Computed values

Within r2SCAN, TiFeNi2 (space group P4/mmm) is found to have a Ti magnetic moment of -0.62 μ_B, a Fe magnetic moment of 2.37 μ_B and a Ni magnetic moment of 0.26 μ_B.